DFT results

Q: What does r2SCAN+rVV10 give for Bi3 Nd1 in I4/mmm (remark: 4f moments left out)?
A: The net magnetic moment μ is 0.00 Bohr magnetons per atom.

Task: estimate the DFT (LDA) result for Ga4 Nb5 in P6_3/mcm.
Answer: net magnetic moment μ 0.00 Bohr magnetons per atom

Q: What does DFT (r2SCAN) give for KWN2 in I-42d?
A: The net magnetic moment μ is 0.00 Bohr magnetons per atom.

Task: estimate the r2SCAN+rVV10 result for Li1 Sb3 Ti5 in P6_3/mcm.
Answer: net magnetic moment μ 0.07 Bohr magnetons per atom

Task: estimate the hybrid DFT (HSE06) result for Ca3 O32 V12 Zn1 in C2/m (remark: the magnetic order is undecided).
Answer: net magnetic moment μ 0.08 Bohr magnetons per atom

Q: What does hybrid DFT (HSE06) give for Cu1 In1 Mg2 S4 in Pmn2_1?
A: The net magnetic moment μ is 0.00 Bohr magnetons per atom.

Task: estimate the r2SCAN+U+rVV10 result for Mo2O3 in R-3c.
Answer: net magnetic moment μ 0.00 Bohr magnetons per atom

Q: What does DFT (r2SCAN) give for Ca1 F4 S2 Y2 in I4/mmm?
A: The net magnetic moment μ is 0.00 Bohr magnetons per atom.

Q: What does DFT (r2SCAN) give for Cu6 Pt5 in R-3m?
A: The net magnetic moment μ is 0.00 Bohr magnetons per atom.

Task: estimate the DFT (r2SCAN) result for Ga1 Ni1 V1 in P4mm.
Answer: net magnetic moment μ 0.00 Bohr magnetons per atom

Task: estimate the DFT (r2SCAN) result for Co1 Rh1 Y3 in P2_1/m (remark: the magnetic order is undecided).
Answer: net magnetic moment μ 0.00 Bohr magnetons per atom

Q: What does DFT (r2SCAN) give for Ni3 Np2 P4 in P-4m2?
A: The net magnetic moment μ is 0.00 Bohr magnetons per atom.